Crystal  Symmetry  Functional  Morel–Anderson pseudopotential for 25 meV phonons
ScMo  #221  a calculation of the electrons' pair interaction (RPA screening on LDA's bands, with Morel-Anderson retardation)  0.16